Simulation summary

Crystal & Space group & System & Method & Remark & Theoretical band gap [eV] & measured \\
\hline
copper antimony disulfide & Pnma, No. 62 & at 3 gigapascals & DFT (PBEsol) & - & 0.6 & CuSbS2 (Pnma) at ambient pressure: band gap 1.5 eV (approximate) \\
HfZr2PdNi3Sb4 & Pm & on the lattice of HfZr2PdNi3As4 & BEEF-vdW & - & 0.0 & - \\
CoPdZrSi2 & C2 & - & DFT (PBEsol) & - & 0.0 & - \\
W$_2$TaN$_3$ & R32, No. 155 & with the lattice vectors of TaV$_2$N$_3$ & hybrid DFT (HSE06) & - & 0.0 & - \\
Sn$_4$HfSe$_{10}$ & P$\bar{3}$m1, No. 164 & -1% (0001) biaxial strain & r2SCAN+rVV10 & - & 0.7 & - \\
ZnRuSr$_2$O$_6$ & I4/m, No. 87 & - & hybrid DFT (HSE06) & doubtful & 0.7 & - \\
CoTaSi & P4$_2$/mmc, No. 131 & - & PBEsol+DMFT & - & 0.0 & - \\
Sn$_2$Cu$_4$Sr & I4/mcm, No. 140 & +2.4% (001) biaxial strain, out-of-plane dimension fixed & hybrid DFT (HSE06) & - & 0.0 & - \\
C12H18Cd2Cl4N6Te2 & P-1 & - & B1WC & - & 2.9 & - \\
NiZr$_3$Hf$_3$Sb$_2$ & P$\bar{6}$2m, No. 189 & - & HSE03+SOC & - & 0.0 & - \\
Zn$_2$SnCd$_2$Te$_5$ & Cm, No. 8 & Cm atomic arrangement with 53% mixed pairs & MVS & doubtful: the cells may differ in a second way, such as a distortion that only some of them made, so their differences needn't come from the stated change & 1.2 & - \\
SnCuLa$_3$Se$_7$ & P6$_3$, No. 173 & - & hybrid DFT (HSE06) & - & 2.3 & - \\
Bi2Sb4SeTe8 & Cm & +1.2% biaxial strain in the (001) plane & evGW0@r2SCAN & - & 0.5 & - \\
C3H6N2S & P21/c & at 0.5 GPa & HISS & - & 5.4 & - \\
SrSi$_6$ & P4/mmm, No. 123 & - & DFT (PBEsol) & - & 0.0 & - \\
CoLiN & Pmn2$_1$, No. 31 & - & r2SCAN-L & - & 0.0 & - \\
VTa$_7$ & Pmmm, No. 47 & +1.6% (100) biaxial strain & mBEEF & - & 0.0 & - \\
Sc$_2$MgSiN$_4$ & I$\bar{4}$2m, No. 121 & - & mBJ & - & 3.8 & - \\
Al$_2$Rh$_3$Ni$_3$ & Pmmm, No. 47 & - & hybrid DFT (HSE06) & - & 0.0 & - \\
SnCu$_3$CdMg & P6$_3$mc, No. 186 & - & PBEsol+D3 & - & 0.0 & - \\
GdNiO2 & P4/mmm & at 12 GPa & TASK & - & 0.0 & - \\
BiBaSe$_2$F & P4/nmm, No. 129 & +1.5% [110] uniaxial strain, lateral dimensions fixed & GW (G0W0 from r2SCAN) & - & 1.1 & - \\
Pb$_3$BeTe$_3$S & R3m, No. 160 & with the lattice vectors of BeHg$_3$Te$_3$S & HISS+SOC & - & 0.0 & - \\
HP1-silicon disulfide & P2$_1$/c, No. 14 & ε_[001] = -2.4%, uniaxial & BEEF-vdW & - & 3.4 & - \\